Within HSE06-D3(BJ)//r²SCAN+rVV10, the etch step *GaF + *NH + HF(g) → *GaF-F + *NH-H (HF splitting its H-F bond over GaF and NH) on GaN(10-10) with each surface Ga terminated by one F and each surface N by one H (0.99 nm² slab model) (remark: not checked against measurements) is found to have a forward barrier from the adsorbed state of 1.87 eV, a transition-state energy minus the sum of the isolated reactant energies of 1.33 eV and a reverse barrier of 0.39 eV.
Within HSE06-D3(BJ)//r²SCAN+rVV10 with a ωB97M-V cluster correction, the etch step (*O)SiF3 + HCl(g) → *OH + SiClF3(g) (HCl breaking the last Si-O back bond; once the site has reacted with 2 HF) on hydroxylated α-quartz SiO2(10-10) with 7.6 vicinal silanols nm⁻² (1.31 nm² slab model) (remark: r2SCAN+rVV10 missed its lab check on barriers; a higher saddle may lie on the way) is found to have a forward barrier from the adsorbed state of 1.42 eV, a transition-state energy minus the sum of the isolated reactant energies of 1.03 eV and a backward barrier from the surface-bound products of 1.01 eV.
Within RPBE//r²SCAN+rVV10, the reaction GeH3SiH3(g) + H* → SiH3* + GeH4(g) (exchange with a surface group; the two bonds swap partners) at a surface Ge atom on H-covered Ge(111) (lateral cell area of 1.25 nm²) (remark: not checked against measurements) is found to have an E_a (relative to the adsorbed state) of 2.18 eV, a ΔE‡ measured from the infinitely separated reactants of 2.34 eV, a backward barrier from the adsorbed products of 2.29 eV and an effective energy barrier including the desorption step (largest climb from any state to any later state) of 2.34 eV.
Within r²SCAN+rVV10, the reaction GeH3SiH3(g) + H* → SiH3* + GeH4(g) (exchange with a surface group; the molecule's Si atom gives one of its own H atoms to the leaving group, and takes the surface's) at a surface Si atom on hydrogen-terminated Si(111) surface (lateral cell size 1.15 nm²) (remark: not checked against measurements) is found to have a forward barrier from the adsorbed state of 1.89 eV, an energy of the activated complex with the isolated reactants taken as zero of 1.69 eV, a backward activation energy from the adsorbed product complex of 2.00 eV and an overall E_a (max. rise from any state to a later state, incl. desorption) of 1.89 eV.
The etch step (*C)Si(OH)3 + H2O(g) → *CH + Si(OH)4(g) (H2O breaking the last Si-C back bond; once the site has reacted with 2 H2O) on hydrogen-terminated 4H-SiC(0001) with one Si-H bond per top-layer Si atom (0.98 nm² slab model) was studied in HSE06-D3(BJ)//r²SCAN+rVV10 with a ωB97M-V cluster correction (remark: r2SCAN+rVV10 missed its lab check on barriers; on the hexagonally stacked one of this polytype's two terraces), where its forward barrier from the adsorbed state equals 1.63 eV and its transition-state energy minus the sum of the isolated reactant energies equals 1.10 eV.
The reaction O-H* + (O)2GaMe* → (O)3Ga* + CH4 (later ligand exchange; following O-H* + GaMe3 → O-GaMe2* + CH4 and then O-H* + O-GaMe2* → (O)2GaMe* + CH4; the grafted Ga is bonded to two O and one OH of the surface) on hydroxylated α-Al2O3(0001) slab carrying 15.3 bridging OH groups per square nanometre (lateral cell size 1.37 nm²) was studied in rev-vdW-DF2//r²SCAN+rVV10 (remark: r2SCAN+rVV10 missed its lab check on barriers), where its barrier height ΔE‡ equals 1.57 eV and its backward activation energy from the adsorbed product complex equals 1.22 eV.
Within HSE06-D3(BJ)//r²SCAN+rVV10, the etch step (*Si)SiCl3 + *Ge-Cl → *Si-*Ge + SiCl4(g), where the two that stay were already bonded before the step (SiCl4 leaving, with a neighbour's Cl; once the site has reacted with 2 Cl2) on dimerized Si0.5Ge0.5(100)-(2×1) with all dimer atoms singly capped by chlorine (initial-state bond distances at the Si site: 2.05, 2.05 and 2.06 Å to Cl, 2.46 Å to another Si, with the 2.46 Å bond breaking, surface cell of 1.22 nm²) (remark: r2SCAN+rVV10 missed its lab check on barriers; includes the strain of a crowded layer; one random arrangement of the alloy) is found to have a kinetic barrier of 0.71 eV.
Within HSE06-D3(BJ)//r²SCAN+rVV10, the reaction CCl4(g) → CCl3* + Cl* (dissociative adsorption; CCl3 goes to the P atom and Cl to the In atom) at two bonded surface atoms (bare In and bare P) on InP (111)A (clean, 2x2 reconstruction) (lateral cell area of 1.80 nm²) (remark: r2SCAN+rVV10 missed its lab check on barriers) is found to have an E_a (relative to the adsorbed state) of 0.83 eV, a ΔE‡ measured from the infinitely separated reactants of 0.26 eV, a reverse barrier of 1.49 eV and an overall barrier height, largest energy difference between any state and a later, higher one of 0.83 eV.
The reaction La-O + H2O → La-OH + H-O of one molecule with one La-O bond in amorphous phase of La2Hf2O7 (one 2.5 Å La–O bond selected for low product energy, attacked La with 7 O neighbours, leaving O with 2 Hf and 1 La neighbours at 105° and 108° to the bond) was studied in PBE0-D3(BJ) on r²SCAN+rVV10 geometries (remark: barely checked against measurements; a learned potential made the glass; other bonds change too; probably about 0.2 eV too low, to judge by coupled cluster on molecules; the search is unsure in glasses with a metal; next to no barrier is left with zero-point energy; the attacked bond doesn't fully break), where its barrier height from the molecule's lowest-energy configuration adjacent to the bond equals 0.15 eV.
Within rev-vdW-DF2//r²SCAN+rVV10, the etch step (*N)2(*NH)SiBr + HF(g) + H2O(g) → (*N)2SiBrF···*NH2 + H2O(g) (HF adding across the Si-N back bond (to *NH), with H2O as the proton's relay) on β-phase Si3N4 (0001) surface functionalized with NH2 at 6.0 groups/nm² and NH at 6.0 groups/nm² (1.50 nm² slab model) (remark: r2SCAN+rVV10 missed its lab check on barriers; a proton is already shared or passed in the adsorbed state) is found to have a forward barrier from the adsorbed state of 1.79 eV.
The reaction C2H5* + H* → C2H6(g) (recombinative desorption) at two top atoms that face each other across a trough (Al-C2H5 and Sb-H) on otherwise uncovered (110) surface of AlSb (lateral cell area of 1.61 nm²) was studied in r²SCAN+rVV10 (remark: this method missed its lab check on barriers), where its forward reaction barrier, E_a,fwd equals 0.91 eV and its backward barrier from the adsorbed products equals 1.71 eV.
The reaction Ga(C2H5)2* → GaC2H5* + H* + C2H4(g) (β-hydride elimination; the group's β H atom goes to a surface Ga atom that is three or more bonds from its site) at two bonded surface atoms (Ga-H and As-Ga(C2H5)2) on otherwise uncovered (110) surface of GaAs (lateral cell area of 1.35 nm²) was studied in RPBE//r²SCAN+rVV10 (remark: not checked against measurements), where its forward reaction barrier, E_a,fwd equals 1.39 eV, its backward barrier from the adsorbed products equals 0.62 eV and its effective energy barrier including the desorption step (largest climb from any state to any later state) equals 1.39 eV.
Within rev-vdW-DF2//r²SCAN+rVV10, the reaction N-AlH2(NMe3)* + NH3 → N-AlH(NH2)(NMe3)* + H2 (co-reactant's ligand exchange; following N-H* + AlH3(NMe3) → N-AlH2(NMe3)* + H2; the grafted Al is bonded to one N and two NH2 of the surface) on (10-10)-oriented AlN functionalized with a single NH2 at every surface Al site and a single H at every surface N site (lateral cell size 0.93 nm²) (remark: r2SCAN+rVV10 missed its lab check on barriers) is found to have a forward barrier from the adsorbed state of 0.67 eV, an energy of the activated complex with the isolated reactants taken as zero of 0.26 eV, a backward activation energy from the adsorbed product complex of 1.01 eV and an overall E_a (max. rise from any state to a later state, incl. desorption) of 0.67 eV.
Within PBE0-D3(BJ) on r²SCAN+rVV10 geometries, the reaction Si-O + CH3OH → Si-OCH3 + H-O of one molecule with one Si-O bond in SiO2 glass with six Si atoms per OH group (represented by Si36O75H6) (for one 1.63 Å Si–O bond chosen for its low-energy transition state, attacked Si coordinated by 4 O, leaving O by 2 Si, Si–O–Si angle 136°) (remark: barely checked against measurements; the glass is a bond-switching model; other bonds change too; probably about 0.2 eV too low, to judge by coupled cluster on molecules) is found to have a barrier height from the molecule's lowest-energy configuration adjacent to the bond of 0.63 eV.
Within rev-vdW-DF2//r²SCAN+rVV10, the reaction CH3* + H* → CH4(g) (recombinative desorption) at two top atoms that face each other across a trough (Ga-CH3 and P-H) on otherwise clean GaP(110) (1.25 nm² cell) (remark: r2SCAN+rVV10 missed its lab check on barriers) is found to have a barrier height ΔE‡ of 1.23 eV and a backward activation energy from the adsorbed product complex of 1.70 eV.
Within RPBE//r²SCAN+rVV10, the etch step *Ni + *Br → NiBr(g) (the Ni is an adatom, and takes Br from the terrace) on (110) NiAl with 1.1 Br nm⁻² on its terrace (A = 0.92 nm² per surface cell) (remark: not checked against measurements; another form of the site takes a further ligand with no barrier) is found to have a ΔE‡ of -0.02 eV and a backward barrier from the adsorbed product state of 0.46 eV.